DFT results

When perovskite TmCrO3 is calculated with r2SCAN+U, the degree of elongation of the equilibrium particle shape is 1, the flatness of the Wulff polyhedron is 1.06, the fraction of the Wulff shape covered by the predominant {hkl} family is 69 %, the mean surface energy of the equilibrium morphology is 1.83 J m⁻², the 5 nm particle formation energy is -3.128 eV atom⁻¹ and the sphericity (Wulff construction) is 0.914.

When orthorhombic MnCoGe is calculated with r2SCAN, the degree of elongation of the equilibrium particle shape is 1.07, the flatness of the Wulff polyhedron is 1.14, the fraction of the Wulff shape covered by the predominant {hkl} family is 39 %, the mean surface energy of the equilibrium morphology is 1.54 J m⁻², the 5 nm particle formation energy is -0.062 eV atom⁻¹ and the sphericity (Wulff construction) is 0.94.

We ran r2SCAN on D022 VPd3 (space group I4/mmm) and found that its degree of elongation of the equilibrium particle shape is 1, its flatness of the Wulff polyhedron is 1.01, its mean surface energy of the equilibrium morphology is 1.78 J m⁻², its 5 nm particle formation energy is -0.072 eV atom⁻¹ and its sphericity (Wulff construction) is 0.94.

We ran r2SCAN on orthorhombic Mn1 Pd2 (space group Pnma, No. 62) and found that its degree of elongation of the equilibrium particle shape is 1.01, its flatness of the Wulff polyhedron is 1.01, its fraction of the Wulff shape covered by the predominant {hkl} family is 31 %, its mean surface energy of the equilibrium morphology is 1.63 J m⁻², its 5 nm particle formation energy is -0.261 eV atom⁻¹ and its sphericity (Wulff construction) is 0.94.

We ran r2SCAN+rVV10 on tetragonal In3 Ir1 Sc4 (space group P4/mmm, No. 123) and found that its degree of elongation of the equilibrium particle shape is 1.08, its flatness of the Wulff polyhedron is 1, its mean surface energy of the equilibrium morphology is 1.38 J m⁻², its 5 nm particle formation energy is -0.469 eV atom⁻¹ and its sphericity (Wulff construction) is 0.93.

We ran r2SCAN on Fe3Co4 (space group I4/mmm) and found that its degree of elongation of the equilibrium particle shape is 1, its flatness of the Wulff polyhedron is 1, its fraction of the Wulff shape covered by the predominant {hkl} family is 32 %, its mean surface energy of the equilibrium morphology is 2.79 J m⁻², its 5 nm particle formation energy is 0.059 eV atom⁻¹ and its sphericity (Wulff construction) is 0.95.

When rhombohedral Na1 Sb1 Te2 (space group R-3m, No. 166) is calculated with r2SCAN+rVV10, the degree of elongation of the equilibrium particle shape is 1.01, the flatness of the Wulff polyhedron is 1, the fraction of the Wulff shape covered by the predominant {hkl} family is 49 %, the mean surface energy of the equilibrium morphology is 0.34 J m⁻², the 5 nm particle formation energy is -0.445 eV atom⁻¹ and the sphericity (Wulff construction) is 0.92.

When monoclinic Mn2 Se4 Ti1 (space group Cm, No. 8) is calculated with r2SCAN, the degree of elongation of the equilibrium particle shape is 1.15, the flatness of the Wulff polyhedron is 1.322, the fraction of the Wulff shape covered by the predominant {hkl} family is 42 %, the mean surface energy of the equilibrium morphology is 0.35 J m⁻², the 5 nm particle formation energy is -0.981 eV atom⁻¹ and the sphericity (Wulff construction) is 0.84.

When rhombohedral Mg1 Y1 Zn17 (space group R3m, No. 160) is calculated with r2SCAN+rVV10, the degree of elongation of the equilibrium particle shape is 1, the flatness of the Wulff polyhedron is 1.016, the fraction of the Wulff shape covered by the predominant {hkl} family is 27 %, the mean surface energy of the equilibrium morphology is 1.23 J m⁻², the 5 nm particle formation energy is -0.008 eV atom⁻¹ and the sphericity (Wulff construction) is 0.97.

We ran r2SCAN on monoclinic Sc3 Si1 Te2 (space group C2/m, No. 12) and found that its degree of elongation of the equilibrium particle shape is 1.01, its flatness of the Wulff polyhedron is 1, its fraction of the Wulff shape covered by the predominant {hkl} family is 67 %, its mean surface energy of the equilibrium morphology is 0.57 J m⁻², its 5 nm particle formation energy is -1.071 eV atom⁻¹ and its sphericity (Wulff construction) is 0.81.

When tetragonal Al2 Ge1 Te1 (space group I-42d, No. 122) is calculated with r2SCAN+rVV10, the degree of elongation of the equilibrium particle shape is 1.07, the flatness of the Wulff polyhedron is 1, the fraction of the Wulff shape covered by the predominant {hkl} family is 41 %, the mean surface energy of the equilibrium morphology is 0.839 J m⁻², the 5 nm particle formation energy is -0.074 eV atom⁻¹ and the sphericity (Wulff construction) is 0.95.

When Hg4Te3S (space group P-4m2) is calculated with r2SCAN+rVV10 (remark: with most of the surface rearranged), the degree of elongation of the equilibrium particle shape is 1.15, the flatness of the Wulff polyhedron is 1, the fraction of the Wulff shape covered by the predominant {hkl} family is 56 %, the mean surface energy of the equilibrium morphology is 0.22 J m⁻², the 5 nm particle formation energy is -0.089 eV atom⁻¹ and the contribution of {001} to the surface area of the equilibrium crystal shape (ECS) is 26 %.

When hexagonal B1 W4 Zr9 (space group P63/mmc, No. 194) is calculated with r2SCAN, the degree of elongation of the equilibrium particle shape is 1.15, the flatness of the Wulff polyhedron is 1, the fraction of the Wulff shape covered by the predominant {hkl} family is 28 %, the mean surface energy of the equilibrium morphology is 2.20 J m⁻², the 5 nm particle formation energy is 0.224 eV atom⁻¹ and the sphericity (Wulff construction) is 0.97.

When rhombohedral As1 Bi1 (space group R3m, No. 160) is calculated with r2SCAN+D4, the degree of elongation of the equilibrium particle shape is 1.

We ran r2SCAN on triclinic Li8 Nb1 O6 (space group P-1, No. 2) and found that its degree of elongation of the equilibrium particle shape is 1.18, its flatness of the Wulff polyhedron is 1.6, its fraction of the Wulff shape covered by the predominant {hkl} family is 42 % and its mean surface energy of the equilibrium morphology is 0.697 J m⁻².

When CaVO2 (space group R-3m) is calculated with r2SCAN, the degree of elongation of the equilibrium particle shape is 1, the flatness of the Wulff polyhedron is 1.02, the mean surface energy of the equilibrium morphology is 1.03 J m⁻² and the 5 nm particle formation energy is -2.608 eV atom⁻¹.

We ran r2SCAN+rVV10 on rhombohedral Ga1 Te2 Tm1 (space group R-3m, No. 166) and found that its degree of elongation of the equilibrium particle shape is 1, its flatness of the Wulff polyhedron is 1.762, its fraction of the Wulff shape covered by the predominant {hkl} family is 39 %, its mean surface energy of the equilibrium morphology is 0.43 J m⁻², its 5 nm particle formation energy is -0.918 eV atom⁻¹ and its sphericity (Wulff construction) is 0.86.

When Y3Ni7Ge4 (space group C2/m) is calculated with r2SCAN, the degree of elongation of the equilibrium particle shape is 1.09, the flatness of the Wulff polyhedron is 1.07, the fraction of the Wulff shape covered by the predominant {hkl} family is 19 %, the mean surface energy of the equilibrium morphology is 1.468 J m⁻², the 5 nm particle formation energy is -0.423 eV atom⁻¹ and the sphericity (Wulff construction) is 0.95.

We ran r2SCAN+rVV10 on La5YS8 (space group I-4) and found that its degree of elongation of the equilibrium particle shape is 1, its flatness of the Wulff polyhedron is 1.032, its mean surface energy of the equilibrium morphology is 0.87 J m⁻², its 5 nm particle formation energy is -2.309 eV atom⁻¹ and its sphericity (Wulff construction) is 0.97.

When tetragonal Al3 Mn1 (space group I4/mmm, No. 139) is calculated with r2SCAN, the degree of elongation of the equilibrium particle shape is 1.04, the flatness of the Wulff polyhedron is 1, the fraction of the Wulff shape covered by the predominant {hkl} family is 98 %, the mean surface energy of the equilibrium morphology is 0.92 J m⁻², the 5 nm particle formation energy is -0.103 eV atom⁻¹ and the sphericity (Wulff construction) is 0.86.

We ran r2SCAN on Zr3CuO (space group Cmcm) and found that its degree of elongation of the equilibrium particle shape is 1.04, its flatness of the Wulff polyhedron is 1.1, its fraction of the Wulff shape covered by the predominant {hkl} family is 23 %, its mean surface energy of the equilibrium morphology is 1.774 J m⁻², its 5 nm particle formation energy is -1.045 eV atom⁻¹ and its sphericity (Wulff construction) is 0.95.

We ran r2SCAN on tetragonal Cu2 Pt1 Sc1 (space group I4/mmm, No. 139) and found that its degree of elongation of the equilibrium particle shape is 1, its flatness of the Wulff polyhedron is 1.03, its mean surface energy of the equilibrium morphology is 1.657 J m⁻², its 5 nm particle formation energy is -0.433 eV atom⁻¹ and its sphericity (Wulff construction) is 0.96.

We ran r2SCAN on FeCo4Ni7 (space group P-1) and found that its degree of elongation of the equilibrium particle shape is 1.01, its flatness of the Wulff polyhedron is 1.02, its mean surface energy of the equilibrium morphology is 2.32 J m⁻², its 5 nm particle formation energy is 0.174 eV atom⁻¹ and its sphericity (Wulff construction) is 0.92.

We ran r2SCAN+rVV10 on trigonal Ba1 Cu2 Ge1 S4 (space group P3121, No. 152) and found that its degree of elongation of the equilibrium particle shape is 1, its flatness of the Wulff polyhedron is 1.032, its fraction of the Wulff shape covered by the predominant {hkl} family is 33 %, its mean surface energy of the equilibrium morphology is 0.70 J m⁻², its 5 nm particle formation energy is -0.859 eV atom⁻¹ and its sphericity (Wulff construction) is 0.95.

We ran r2SCAN on tetragonal Al1 Ni3 Pt4 (space group I4/mmm, No. 139) and found that its degree of elongation of the equilibrium particle shape is 1, its flatness of the Wulff polyhedron is 1.03, its mean surface energy of the equilibrium morphology is 1.86 J m⁻², its 5 nm particle formation energy is -0.214 eV atom⁻¹ and its sphericity (Wulff construction) is 0.92.

We ran r2SCAN on Cu5Al (space group P-62m) and found that its degree of elongation of the equilibrium particle shape is 1.02, its flatness of the Wulff polyhedron is 1, its fraction of the Wulff shape covered by the predominant {hkl} family is 42 %, its mean surface energy of the equilibrium morphology is 1.63 J m⁻², its 5 nm particle formation energy is 0.017 eV atom⁻¹ and its sphericity (Wulff construction) is 0.94.

We ran r2SCAN on tetragonal Mn1 Pd5 Sb1 (space group P4/mmm, No. 123) and found that its degree of elongation of the equilibrium particle shape is 1, its flatness of the Wulff polyhedron is 1.052, its fraction of the Wulff shape covered by the predominant {hkl} family is 46 %, its mean surface energy of the equilibrium morphology is 1.36 J m⁻², its 5 nm particle formation energy is -0.251 eV atom⁻¹ and its sphericity (Wulff construction) is 0.95.

We ran r2SCAN on trigonal O1 Ti3 (space group P-31c, No. 163) and found that its degree of elongation of the equilibrium particle shape is 1, its flatness of the Wulff polyhedron is 1.079, its mean surface energy of the equilibrium morphology is 2.09 J m⁻², its 5 nm particle formation energy is -1.297 eV atom⁻¹ and its sphericity (Wulff construction) is 0.93.

When Ruddlesden–Popper Sr3Ru2O7 (space group I4/mmm, No. 139) is calculated with r2SCAN, the degree of elongation of the equilibrium particle shape is 1, the flatness of the Wulff polyhedron is 1.36, the fraction of the Wulff shape covered by the predominant {hkl} family is 40 %, the mean surface energy of the equilibrium morphology is 0.98 J m⁻², the 5 nm particle formation energy is -2.117 eV atom⁻¹ and the sphericity (Wulff construction) is 0.88.

We ran r2SCAN+rVV10 on stannite Cu2ZnGeSe4 (space group I-42m) and found that its degree of elongation of the equilibrium particle shape is 1, its flatness of the Wulff polyhedron is 1.16, its mean surface energy of the equilibrium morphology is 0.598 J m⁻², its 5 nm particle formation energy is -0.318 eV atom⁻¹ and its sphericity (Wulff construction) is 0.95.

When rocksaline MgMoN2 is calculated with r2SCAN, the degree of elongation of the equilibrium particle shape is 1, the flatness of the Wulff polyhedron is 1.01, the fraction of the Wulff shape covered by the predominant {hkl} family is 37 %, the mean surface energy of the equilibrium morphology is 2.70 J m⁻², the 5 nm particle formation energy is -0.861 eV atom⁻¹ and the sphericity (Wulff construction) is 0.954.

When tetragonal B2 Ta2 Ti1 (space group P4/mbm, No. 127) is calculated with r2SCAN, the degree of elongation of the equilibrium particle shape is 1.03, the flatness of the Wulff polyhedron is 1, the fraction of the Wulff shape covered by the predominant {hkl} family is 33 %, the mean surface energy of the equilibrium morphology is 3.168 J m⁻², the 5 nm particle formation energy is -0.435 eV atom⁻¹ and the sphericity (Wulff construction) is 0.97.